Calculated properties

free pair of neutral bromine and rhodium atoms, lowest electronic state found, relative to the separated-atom limit | scalar-relativistic ωB97M-V (remark: not checked against measurements) | energy relative to the separated atoms at R = 1.5 Å: 15.05 eV | energy relative to the separated atoms at R = 1.6 Å: 8.192 eV | energy relative to the separated atoms at R = 1.8 Å: 0.928 eV | energy relative to the separated atoms at R = 2 Å: -1.982 eV | energy relative to the separated atoms at R = 2.2 Å: -3.101 eV
free pair of neutral neon and indium atoms, lowest electronic state found, relative to the separated-atom limit | scalar-relativistic MP2 (remark: not checked against measurements) | energy relative to the separated atoms at R = 1.8 Å: 2.910 eV | energy relative to the separated atoms at R = 2 Å: 1.423 eV | energy relative to the separated atoms at R = 2.2 Å: 0.715 eV | energy relative to the separated atoms at R = 2.4 Å: 0.357 eV | energy relative to the separated atoms at R = 2.6 Å: 0.173 eV | energy relative to the separated atoms at R = 2.8 Å: 0.077 eV
an isolated pair of neutral Ru and Re atoms, lowest electronic state found, relative to the separate atoms | scalar-relativistic CCSD(T) (remark: not checked against measurements) | energy relative to the separated atoms at R = 0.35 Å: 10948.7 eV | energy relative to the separated atoms at R = 0.4 Å: 7495.1 eV
an isolated pair of neutral Zr and Ba atoms, lowest electronic state found, relative to the separate atoms | scalar-relativistic CCSD(T) (remark: not checked against measurements) | energy relative to the separated atoms at R = 1.4 Å: 60.64 eV | energy relative to the separated atoms at R = 1.5 Å: 41.14 eV | energy relative to the separated atoms at R = 1.6 Å: 27.86 eV | energy relative to the separated atoms at R = 1.8 Å: 12.47 eV | energy relative to the separated atoms at R = 2 Å: 5.057 eV | energy relative to the separated atoms at R = 2.2 Å: 1.543 eV
free pair of neutral phosphorus and indium atoms, lowest electronic state found, relative to the separated-atom limit | scalar-relativistic PBE0 (remark: not checked against measurements) | energy relative to the separated atoms at R = 0.25 Å: 7874.0 eV | energy relative to the separated atoms at R = 0.3 Å: 5245.7 eV | energy relative to the separated atoms at R = 0.35 Å: 3639.3 eV | energy relative to the separated atoms at R = 0.4 Å: 2555.4 eV | energy relative to the separated atoms at R = 0.45 Å: 1839.6 eV | energy relative to the separated atoms at R = 0.5 Å: 1359.2 eV
free pair of neutral calcium and tellurium atoms, lowest electronic state found, relative to the separated-atom limit | scalar-relativistic Hartree-Fock (remark: not checked against measurements) | energy relative to the separated atoms at R = 0.25 Å: 10692.4 eV | energy relative to the separated atoms at R = 0.3 Å: 6985.8 eV | energy relative to the separated atoms at R = 0.35 Å: 4714.9 eV | energy relative to the separated atoms at R = 0.4 Å: 3317.4 eV | energy relative to the separated atoms at R = 0.45 Å: 2417.9 eV | energy relative to the separated atoms at R = 0.5 Å: 1815.9 eV
free pair of neutral helium and sodium atoms, lowest electronic state found, relative to the separated-atom limit | scalar-relativistic r2SCAN (remark: not checked against measurements) | energy relative to the separated atoms at R = 2 Å: 0.330 eV | energy relative to the separated atoms at R = 2.2 Å: 0.233 eV | energy relative to the separated atoms at R = 2.4 Å: 0.173 eV | energy relative to the separated atoms at R = 2.6 Å: 0.130 eV | energy relative to the separated atoms at R = 2.8 Å: 0.098 eV | energy relative to the separated atoms at R = 3 Å: 0.072 eV
free pair of neutral sodium and calcium atoms, lowest electronic state found, relative to the separated-atom limit | scalar-relativistic CCSD(T) (remark: not checked against measurements) | energy relative to the separated atoms at R = 1.5 Å: 11.34 eV | energy relative to the separated atoms at R = 1.6 Å: 8.449 eV | energy relative to the separated atoms at R = 1.8 Å: 5.085 eV | energy relative to the separated atoms at R = 2 Å: 3.325 eV | energy relative to the separated atoms at R = 2.2 Å: 2.184 eV | energy relative to the separated atoms at R = 2.4 Å: 1.364 eV
free pair of neutral lithium and beryllium atoms, lowest electronic state found, relative to the separated-atom limit | scalar-relativistic r2SCAN (remark: not checked against measurements) | energy relative to the separated atoms at R = 0.6 Å: 33.40 eV | energy relative to the separated atoms at R = 0.7 Å: 21.52 eV | energy relative to the separated atoms at R = 0.8 Å: 14.88 eV | energy relative to the separated atoms at R = 0.9 Å: 10.95 eV | energy relative to the separated atoms at R = 1 Å: 8.441 eV | energy relative to the separated atoms at R = 1.1 Å: 6.699 eV
free pair of neutral neon and hafnium atoms, lowest electronic state found, relative to the separated-atom limit | scalar-relativistic LDA (remark: not checked against measurements) | energy relative to the separated atoms at R = 0.6 Å: 565.9 eV | energy relative to the separated atoms at R = 0.7 Å: 319.0 eV
an isolated pair of neutral Ne and Ir atoms, lowest electronic state found, relative to the separate atoms | scalar-relativistic PBE0 (remark: not checked against measurements; lacks spin-orbit coupling, which matters here) | energy relative to the separated atoms at R = 2.6 Å: 0.145 eV | energy relative to the separated atoms at R = 2.8 Å: 0.068 eV
free pair of neutral cobalt and zinc atoms, lowest electronic state found, relative to the separated-atom limit | scalar-relativistic LDA (remark: not checked against measurements) | energy relative to the separated atoms at R = 1.2 Å: 31.87 eV | energy relative to the separated atoms at R = 1.3 Å: 19.52 eV | energy relative to the separated atoms at R = 1.4 Å: 11.90 eV | energy relative to the separated atoms at R = 1.5 Å: 7.157 eV | energy relative to the separated atoms at R = 1.6 Å: 4.215 eV | energy relative to the separated atoms at R = 1.8 Å: 0.711 eV
free pair of neutral aluminum and gold atoms, lowest electronic state found, relative to the separated-atom limit | scalar-relativistic Hartree-Fock (remark: not checked against measurements) | energy relative to the separated atoms at R = 1.2 Å: 50.66 eV | energy relative to the separated atoms at R = 1.3 Å: 32.39 eV | energy relative to the separated atoms at R = 1.4 Å: 20.65 eV | energy relative to the separated atoms at R = 1.5 Å: 12.90 eV | energy relative to the separated atoms at R = 1.6 Å: 7.791 eV | energy relative to the separated atoms at R = 1.8 Å: 2.152 eV
free pair of neutral hydrogen and gold atoms, lowest electronic state found, relative to the separated-atom limit | scalar-relativistic LDA (remark: not checked against measurements) | energy relative to the separated atoms at R = 0.07 Å: 8519.5 eV | energy relative to the separated atoms at R = 0.1 Å: 4844.6 eV | energy relative to the separated atoms at R = 0.125 Å: 3306.6 eV | energy relative to the separated atoms at R = 0.15 Å: 2357.6 eV | energy relative to the separated atoms at R = 0.2 Å: 1306.7 eV | energy relative to the separated atoms at R = 0.25 Å: 798.0 eV
an isolated pair of neutral Co and Ir atoms, lowest electronic state found, relative to the separate atoms | scalar-relativistic Hartree-Fock (remark: not checked against measurements; lacks spin-orbit coupling, which matters here) | energy relative to the separated atoms at R = 1 Å: 145.1 eV | energy relative to the separated atoms at R = 1.1 Å: 89.56 eV | energy relative to the separated atoms at R = 1.2 Å: 56.96 eV | energy relative to the separated atoms at R = 1.3 Å: 37.35 eV | energy relative to the separated atoms at R = 1.4 Å: 25.19 eV | energy relative to the separated atoms at R = 1.5 Å: 17.14 eV
an isolated pair of neutral Cr atoms, lowest electronic state found, relative to the separate atoms | scalar-relativistic PBE0 (remark: not checked against measurements) | energy relative to the separated atoms at R = 1.8 Å: 0.248 eV